Computed values

SG4 gives Bi₂S₂Te in I4/mmm, #139 a volume of 26 Å^3/atom.
MACE-MPA-0 (machine-learned potential) predicts that BaAuSi3 in I4mm has a volume of 21 Å^3/atom.